1. Mg2LaAgF8 (I4/mmm): r²SCAN (remark: doubtful) hole eff. mass (directional harmonic avg.) 6.843 mₑ